DFT results

Formula	Space group	Case	Theory	Remark	Result
Ge	P63/mmc, hexagonal	hexagonal-diamond structure, in tension along [0001], other stresses relaxed	HSE06 on r2SCAN geometries	the same calculation in r2SCAN missed its lab check	theoretical tensile strength (estimated at the strain of the r2SCAN stress peak) 15.3 GPa
SiC	F-43m, cubic	[211] tensile deformation with full transverse and shear relaxation	r2SCAN meta-GGA	this method missed its lab check	ideal tensile strength (first maximum of the true stress) 50.9 GPa; ideal strength normalized by Young's modulus 0.104
perfect crystal of C11b WSi2	-	uniaxial tension normal to (112) at 0 K, lateral lattice fixed, no shear, minimal cell (slip suppressed)	r2SCAN meta-GGA	not checked against measurements	ideal tensile strength σ_max (peak normal stress) 37.0 GPa
TiN	Fm-3m, cubic	ordered alloy formed by replacing 1 out of every 8 Ti atoms with V, neutral Ti7VN8 cell of symmetry Fm-3m, in tension along [100], other stresses relaxed	DFT (PBEsol)	not checked against measurements; may be of another magnetic state; earlier instabilities weren't tested; the pure host has one before its peak	ideal tensile strength (first maximum of the true stress) 35.4 GPa; engineering strain at the peak of the tensile stress–strain curve 15 %